Q: What does r2SCAN+rVV10 give for ZrO2 in the centrosymmetric, antipolar orthorhombic Pbca structure (in-plane cell vectors of the polar phase's (001) plane scaled by +1% biaxial strain, own orientation of lowest energy)?
A: The effective coordination number around Zr is 6.8, the mean bond distance of Zr to its bonded neighbours is 2.156 angstrom, the effective coordination number around O is 3.4 and the mean bond distance of O to its bonded neighbours is 2.154 angstrom.